DFT results

clean Au(111) surface, surface Au atom (bonded to 9 Au, and to Mo of the adsorbate; 0.1 Å above the adsorbate-free surface's top heavy atom) beside the adsorbed product of the step MoO2Cl2 → MoO2Cl* + Cl*, coverage 0.86 per nm² | r2SCAN on r2SCAN+rVV10 geometries (remark: the real surface's full reconstruction is left out; the product may have lower forms) | ground-state q_Bader(Au): -0.18 e | Bader charge on core-ionised Au, counting the hole's positive charge: 0.12 e
IrAl [Pm-3m], Au migration by the vacancy mechanism, on Ir's site, paired with a vacancy of Ir | DFT-r2SCAN | Bader charge on Au at the saddle point: -1.67 e | local magnetic moment on Au in the transition state: 0 Bohr magnetons | transition-state relaxation volume: 7.5 Å^3 | d_min(Au-Al) at the TS: 2.58 Å | d_min(Au-Ir) at the TS: 2.94 Å